Calculated properties

CuZnBa$_2$ [P4/mmm] | r²SCAN+D3(BJ) | density of states within about 0.2 eV of the Fermi level: 1.071 states/eV per atom
MoCu$_3$As$_2$ [P$\bar{4}$m2] | PBEsol | density of states within about 0.2 eV of the Fermi level: 0.329 states/eV per atom | shear modulus (Hill average): 35.45 GPa | Young's modulus (Hill average): 98.34 GPa | elastic constant C11: 181.3 GPa | elastic constant C12: 113.9 GPa | elastic constant C13: 115.8 GPa
ZnPdSrBa [R3m] | PBEsol | density of states within about 0.2 eV of the Fermi level: 0.722 states/eV per atom | shear modulus (Hill average): 8.68 GPa | Young's modulus (Hill average): 22.96 GPa | elastic constant C11: 48.93 GPa | elastic constant C12: 27.22 GPa | elastic constant C13: 9.71 GPa
Sn$_2$Ge$_3$SeTe$_4$ [Imm2] | r²SCAN+rVV10 (remark: doubtful: the gap is so narrow that the bands may be crossed or inverted) | theoretical band gap: 0.05 eV
PrAuGe [P63mc] | HSEsol | theoretical band gap: 0.00 eV
GaIn$_2$Y$_6$P$_3$ [C2/m], (010) in-plane biaxial strain of +1%, no out-of-plane cell relaxation | PET-OMat-S (machine-learned potential) (remark: without LO-TO splitting) | top optical phonon: 299 cm-1
Si$_3$C [P3m1], pressurized to 10 GPa | SCAN | density of states within about 0.2 eV of the Fermi level: 0.215 states/eV per atom | mean Fermi velocity: 5.766 10⁵ m/s
CaMg$_3$O$_4$ [Pmmm] | r2SCAN (remark: without LO-TO splitting) | top optical phonon: 610 cm-1